Computed values

1. Cu2HfSSe2 (space group P-1, triclinic), neutral Cu-on-Hf antisite, cell size N_atoms = 24: HSE06 theoretical largest energy gap near the Fermi level 1.024 eV, theoretical E_gap (HOMO-LUMO) 0.000 eV
2. AlGa2N4Sc (space group P-4m2, tetragonal), neutral Sc vacancy, cell size N_atoms = 32: HSE06 theoretical largest energy gap near the Fermi level 1.459 eV, theoretical E_gap (HOMO-LUMO) 0.000 eV, total spin magnetic moment of the cell 1 μ_B, highest spin moment of any atom 0.182 μ_B
3. MgNb2O8Zr (space group P2, monoclinic), Zr-site Y, substitution level 1/4: HSE06 theoretical largest energy gap near the Fermi level 4.273 eV, theoretical E_gap (HOMO-LUMO) 0.031 eV, total spin magnetic moment of the cell 1 μ_B, highest spin moment of any atom 0.252 μ_B
4. AsRuSe (space group P21/c, monoclinic), Se-site Br, substitution level 1/12: PBEsol0 theoretical largest energy gap near the Fermi level 1.408 eV, theoretical E_gap (HOMO-LUMO) 1.408 eV, total spin magnetic moment of the cell 1 μ_B, highest spin moment of any atom 0.378 μ_B
5. LaNO2Ti (space group P1, triclinic), O-site As (site 6 of 8), 6.25% As substitution: HSE06 (remark: doubtful) theoretical largest energy gap near the Fermi level 1.108 eV
6. As7Ga8Sb (space group Pm, monoclinic): evGW@r2SCAN theoretical largest energy gap near the Fermi level 1.068 eV, theoretical E_gap (HOMO-LUMO) 1.068 eV
7. O3Sr2Zn (space group Immm, orthorhombic), neutral Zn vacancy, cell size N_atoms = 30: HSE06 theoretical largest energy gap near the Fermi level 1.828 eV, theoretical E_gap (HOMO-LUMO) 1.094 eV, total spin magnetic moment of the cell 2 μ_B, highest spin moment of any atom 0.322 μ_B
8. As5Ga6P (space group Pmm2, orthorhombic): HSE06 theoretical largest energy gap near the Fermi level 1.597 eV, theoretical E_gap (HOMO-LUMO) 1.597 eV
9. Br2H12Sr7 (space group P-6, hexagonal), neutral H vacancy (14-fold site), cell size N_atoms = 63: HSE06 theoretical largest energy gap near the Fermi level 2.564 eV, theoretical E_gap (HOMO-LUMO) 1.537 eV, total spin magnetic moment of the cell 1 μ_B, highest spin moment of any atom 0.027 μ_B
10. InN7Sc4Y2 (space group Imm2, orthorhombic), neutral N vacancy (site 2 of 7), cell size N_atoms = 28: HSE06 theoretical largest energy gap near the Fermi level 0.850 eV, theoretical E_gap (HOMO-LUMO) 0.000 eV
11. Al7As6InP2 (space group R3m, rhombohedral), neutral Al vacancy (site 7 of 7), cell size N_atoms = 48: PBEsol theoretical largest energy gap near the Fermi level 0.793 eV, theoretical E_gap (HOMO-LUMO) 0.000 eV
12. thortveitite (O7Sc2Si2), Si-site Cr, substitution level 1/8: HSE06 theoretical largest energy gap near the Fermi level 3.986 eV, theoretical E_gap (HOMO-LUMO) 3.986 eV, total spin magnetic moment of the cell 2 μ_B
13. enargite-type Cu3PS4, Cu-site Pd (site 1 of 2), substitution level 1/12: DSH (remark: doubtful) theoretical largest energy gap near the Fermi level 1.514 eV
14. NaLa2FeO6 (space group R-3), Zr substituting for La, 1 in 6: HSE06 (remark: doubtful) theoretical largest energy gap near the Fermi level 1.189 eV
15. AcO3Sc (space group Imma, orthorhombic), neutral Ac-on-Sc antisite, cell size N_atoms = 30: TM theoretical largest energy gap near the Fermi level 3.717 eV, theoretical E_gap (HOMO-LUMO) 3.717 eV
16. I6KNa2Y (space group R3, rhombohedral): HSE06 theoretical largest energy gap near the Fermi level 4.515 eV, theoretical E_gap (HOMO-LUMO) 4.515 eV